Task: estimate the r2SCAN meta-GGA result for Ta8Rh (I4/mmm, tetragonal).
Answer: formation energy from the elements -0.2 eV/atom

Task: estimate the the study of a defect (r2SCAN+rVV10, against HSE06's band edges) result for As substituting for S in Ag2S3 (Fdd2, orthorhombic).
Answer: ΔHf of the defect at EF = E_VBM + Eg/2 in its most favorable growth limit 0.13 eV